Calculated properties

At the DFT (r2SCAN) level, interstitial O in amorphous In-Ga-Zn oxide (In:Ga:Zn = 2:1:2) (at a site where it rests at charge 0 as a peroxide ion, with O bonded to Ga at 1.88 Å, In at 2.24 Å, and O bonded to In at 2.19 Å, In at 2.24 Å) (remark: a learned potential made the glass; not checked against measurements, and a related check on crystals missed; a single hole may be bound too weakly; one site in one model; includes a lasting rearrangement of the glass; a lower form of another sort isn't counted) shows an effective correlation energy U of -0.51 eV.
According to PBEsol on HSE06 geometries, the Mo_Ga defect in β-gallia (space group C2/m) (charge 0, spin 3/2, on the Ga site with 6 O at a mean 2.00 Å, about Cs symmetry, nucleus: Ga with 4 O at 1.82 to 1.86 Å, 3.4 Å from the atom with the most spin, mean of 2 alike) has a quadrupole coupling eQVzz/h of ⁶⁹Ga of 18.4 MHz and a net spin on the atom (in its Voronoi cell) of 0.007 electrons.
At the ωB97M-V/C-PCM//B3LYP-D4 level, the aqueous oxidation of the Ge-Si bond of Ge(OH)F2-SiH3 (a cluster model of SiGe) by H2O2 (3 further explicit waters, etchant at 1 mol/L, multistep oxidation) (remark: this method missed its lab check; probably too high, as this functional overestimates saddles with a long O-O bond; ωB97M-V's barriers for Ge and SiGe are far above those from measured etch rates) shows a Gibbs energy barrier at 25 °C (largest rise from the reactants or any minimum reached first) of 89.5 kJ/mol and a log10 of the Eyring rate per bond in s⁻¹ (25 °C, 1 mol/L of etchant) of -2.9.
At the r2SCAN+rVV10 level, the band of the rock of NH2 bonded to Si (mixed with the antisymmetric Si-N stretch of NH bonded to two Si; 2 modes per cell) at the reacting site before the step N-H* + SiH3(NiPr2) → N-SiH3* + HNiPr2 on β-Si3N4(0001) with 6.0 NH2 and 6.0 NH per nm² (1.5 nm² cell) (remark: such values missed their lab check in r2SCAN+rVV10; less sure, as it couples to atoms that were held) shows a harmonic wavenumber (intensity-weighted mean) of 887 cm-1 and a harmonic wavenumber with D in place of H of 717 cm-1.
At the PW6B95-D3(BJ)//ωB97X-D3(BJ) level, the gas-phase abstraction Ni(EtCp)2 + CH3 → Ni(cyclo[C(CH2CH2)CHCHCHCH])(EtCp) + CH4 (remark: the same calculation in ωB97M-V missed its lab check on transition metals' reaction enthalpies) shows a reaction enthalpy at 298 K of -20.1 kJ/mol.
At the hybrid DFT (HSE06) level, the Zr_In defect in zinc-blende indium(III) phosphide (space group F-43m) (ground-state structure at each charge state q) shows an isotropic principal value of the elastic dipole (positive if it expands the crystal) (charge +1, Fermi level at the valence band top) of 1.5 eV.
At the DFT (PBEsol) level, the band of the antisymmetric Hf-O stretch of O bonded to three Hf (mixed with the Hf-F stretch of F bonded to Hf; one mode per cell) on amorphous HfO2 with 6.7 F per nm² (1.2 nm² cell) (remark: one small patch, and a learned potential made the glass) shows a mean length of the stretching bonds of 2.012 Å.
According to transition-state theory on PBE0-D3(BJ), the gas-phase reaction Mg(Me-amd)2 + H2O → Mg(OH)(Me-amd) + HMe-amd (Me-amd: N,N'-dimethylacetamidinato) (remark: not checked against measurements; the saddle lies below the separated products; the reactants first form a complex; the barrier from the reactants' complex may be much higher) has a log10 of the rate per molecule in s⁻¹ under 100 Pa of the co-reactant (200 °C) of 4.1, a log10 of the rate per molecule in s⁻¹ under 100 Pa of the co-reactant (300 °C) of 5.1 and a log10 of the rate per molecule in s⁻¹ under 100 Pa of the co-reactant (400 °C) of 5.9.
At the DFT (r2SCAN) level, the Zr_Y defect in cubic yttrium(III) oxide (Y site with 6 O ligands, mean bond length 2.28 Å, net spin moment 1 μB when the charge is 0 and 0 μB when it is -1, metastable geometry at charge 0) (remark: from an extrapolated curve; such barriers missed their lab check, and real ones can be far lower) shows a Marcus capture barrier (electron capture at charge 0) of 0.17 eV.
At the TASK level, near-interface P vacancy in a pseudomorphic In0.5Ga0.5P/GaAs(001) heterostructure (3.5 Å from interface 1 on the In0.5Ga0.5P side, at a site with 2 Ga and 2 In nearest neighbours) (remark: one site in one model; a metastable level in HSE06; includes a wider rearrangement of the stack; not converged with the cell's size; the same calculation in HSE06 missed its lab check) shows a transition level above valence band of GaAs (-2/-3) of 1.33 eV.
At the DFT (r2SCAN) level, the 13 non-hydroxyl O atoms (those within 4 Å of the defect) at interstitial H (charge -1; as a hydroxyl; nearest metals Ga at 2.4 Å, Zn at 2.5 Å, In at 2.6 Å, In at 2.8 Å and In at 2.9 Å) in amorphous In-Ga-Zn-O (In:Ga:Zn = 3:1:1) (remark: not checked against measurements; a learned potential made the glass; it may ionize in a larger cell; metals trap two of the electrons, and in HSE06 such forms are almost never as stable as charge +1; includes a lasting rearrangement of the glass; without the cell's charged background, about 0.2 eV higher per unit of positive charge) shows a mean initial-state O 1s binding-energy shift (relative to the same atoms without the defect) of 0.04 eV.
At the PBEsol ΔSCF on r2SCAN+rVV10 geometries level, a C atom (bonded to 2 H and 2 C; one of 2 alike) of intact adsorbed BuSH on bare, unpassivated (-111) surface of the monoclinic polymorph of ZrO2 (θ = 0.75 nm⁻²) (remark: not checked against measurements; at best metastable, as a reacted form is lower) shows a core-level C 1s binding-energy shift (relative to C bonded to 2 H and 2 C in gaseous BuSH, the lower in binding energy of 2 such) of -0.84 eV.
At the r2SCAN+rVV10 on rev-vdW-DF2 geometries level, an ordered monolayer of the amine C4H11N (R-NH2 → RNH2*, R = butyl) on bare tetragonal SrTiO3(001), SrO-ended (3.3 molecules per nm², 1 per cell) (remark: this kind of calculation missed its lab check; such changes were mostly too negative) shows a change in work function on coating (the step in the vacuum level, with no band bending) of 0.18 eV.
According to a mean-field microkinetic model on RPBE//rev-vdW-DF2 (worse than guessing on published processes), thermal ALD Cu from Cu(hfac)(COD) with subsequent Si2H6 exposures on Cu(111) (doses: 10 Pa for 2 s then 100 Pa for 10 s, with 5 s purges, cod: 1,5-cyclooctadiene, hfac: hexafluoroacetylacetonate) (remark: this model missed its lab check; the precursor already loosens a ligand as it lands; the model has no sink for the precursor's carbon, so any that stays limits growth; no growth of Cu, with solid Cu15Si4 favoured; that may be false, as this functional puts deposition too far uphill) has a net Cu growth per cycle (100 °C) of 0.00 atoms/nm² and a net Cu growth per cycle (200 °C) of 0.00 atoms/nm².
According to optB88-vdW//rev-vdW-DF2, atomic Si adsorbed on Si-terminated tetragonal WSi2(112) precovered with 12.1 O per nm² (1.24 nm² cell) (remark: the same calculation in rev-vdW-DF2 missed its lab check on clean surfaces; the surface itself rearranges; the layer rearranges into a higher form than its reference, and a lower one may exist; may include a further rebuilding of the surface) has a formation energy (against SiH4(g) and H2(g)) of 0.54 eV and a change in adsorption energy from the clean surface (positive if weaker) of 0.53 eV.
At the rev-vdW-DF2 level, an ordered monolayer of the phosphonic acid C11H23O3P (R-PO(OH)2 → RPO3H* + ½ H2, R = undec-10-enyl) on bare TiN(100) (3.2 molecules per nm², 2 per cell) (remark: this kind of calculation missed its lab check) shows a monolayer thickness (from the uncoated surface's top atom to the molecules', not counting H) of 11.5 Å.
At the r2SCAN on r2SCAN+rVV10 geometries level, a surface O atom (bonded to 2 La, and to Ta of the adsorbate; level with the adsorbate-free surface's top heavy atom) beside the adsorbed product of the step O-Ta(NMe2)4* + H2O → O-Ta(NMe2)3(OH)* + HNMe2 (earlier: Ta(NMe2)5 binds at O-H and loses NMe2 as HNMe2) on hydroxylated hexagonal La2O3(0001) (10.0 OH/nm²) (θ = 0.83 nm⁻²) (remark: one of several forms of this termination; the surface is metastable, as it has a lower form; the product may have lower forms) shows a Bader charge of O (ground state) of -1.24 e.
According to rev-vdW-DF2//r2SCAN+rVV10, the reaction O-H* + Ta(NtBu)(NMe2)3 → O-Ta(NtBu)(NMe2)2* + HNMe2 (first ligand exchange) on hydroxylated α-Al2O3(0001), with 15.3 bridging OH per nm² (1.37 nm² supercell) (remark: not checked against measurements; other bonds change too) has a reaction energy (from the separated reactants to the separated products) of -1.40 eV.
According to hybrid DFT (HSE06), interstitial O near the interface of amorphous HfO2 on amorphous In2O3 (0.3 Å into the amorphous HfO2 from interface 2, bonded to 1 Hf + 2 O at charge +2, bonded to 3 Hf at charge -2) (remark: one site in one model; its depth differs with its charge) has a net spin moment (charge state -2) of 0.00 μB, a length of the O atom's shortest bond, to Hf (charge state -2) of 2.018 Å and an intrinsic atomic orbital (IAO) charge of the O atom (charge state -2) of -0.73 e.
At the rev-vdW-DF2 level, Sc(acac)3 adsorbed on Al/Sc-terminated Al3Sc(111) precovered with 15.3 Al per nm² (2.03 nm² cell, acac: acetylacetonate) (remark: this method missed its lab check on clean surfaces; the surface itself rearranges; an adsorbed state may be short-lived; it binds differently on the clean surface) shows a change in adsorption energy from the clean surface (positive if weaker) of 0.83 eV.
At the r2SCAN + one-dimensional multiphonon theory with HSE06 coupling level, a C_i-H_i pair in carbon (C) (space group Fd-3m) (net magnetization 1 μB (q = 0), 0 μB (q = -1)) (remark: other routes probably dominate; such values missed their lab check badly, and real capture can be far faster) shows a direct multiphonon capture cross-section at 300 K (electron capture at charge 0) of 2.3e-20 cm².
According to r2SCAN on HSE06 geometries, F on O's site next to interstitial H in MgO (space group Fm-3m) (charge +1, spin 1/2, about C3v symmetry, nucleus: Mg with 1 H at 1.90 Å and 5 O at 1.99 to 2.16 Å, 1.9 Å from the atom with the most spin, mean of 3 alike) (remark: this charge is never the stable one; the isotropic part lacks core polarization) has an isotropic ²⁵Mg hyperfine coupling a of -0.34 MHz and an axial ²⁵Mg hyperfine coupling b (A∥ = a + 2b) of -0.88 MHz.
According to LDA on r2SCAN+rVV10 geometries, the Mo(001)/Pca2_1-Hf0.5Zr0.5O2(001)/Mo(001) junction in short circuit (8 cation layers thick, ordered alloy, bcc Mo strained to match the film, abrupt interfaces, single domain, polarization referenced to cubic fluorite) (remark: the same calculation in r2SCAN+rVV10 missed its lab check; the electrode is strained by up to 5.6%; includes any change in the interface's bonding) has a change in the electron barrier on polarization switching (pointing away from the electrode minus toward it) of -0.40 eV.
At the collision-limit rate theory on ωB97M-V//ωB97X-D3(BJ) level, the homogeneous gas reaction in which Ta(CH3O)5 and Al(CH3)3 swap ligands to yield Ta(CH3O)4(CH3) and Al(CH3O)(CH3)2 (remark: not checked against measurements; no saddle was found, and the real rate may be far lower; the pair may be trapped as a complex) shows a log10 of an upper bound on the reaction probability per collision (100 °C, high-pressure limit) of -0.1, a log10 of an upper bound on the reaction probability per collision (200 °C, high-pressure limit) of -0.1, a log10 of an upper bound on the reaction probability per collision (300 °C, high-pressure limit) of -0.1 and a log10 of an upper bound on the reaction probability per collision (400 °C, high-pressure limit) of -0.1.